Compound & Space group & Method & Electronic DOS in a window of about ±0.4 eV centered on the Fermi energy [states/eV per atom] \\
\hline
Cr & Im-3m & HSE06 & 0.409 \\
BeHg₃Te₂S₂ & No. 35 & optB88-vdW & 0.102 \\